First-principles data

crystal & symmetry & theory & electron density of states mass [m_e] & effective density of conduction states at 300 K [per cm³] & distance to the next conduction band [eV] & hole mass [m_e] & hole density of states mass [m_e] & effective density of valence states at 300 K [per cm³] \\
\hline
C2H6CdO6 (cadmium formate dihydrate) & #14 & r2SCAN+rVV10 & 2.8 & 1.2e+20 & 0.00 & 3.1 & 3.9 & 2e+20 \\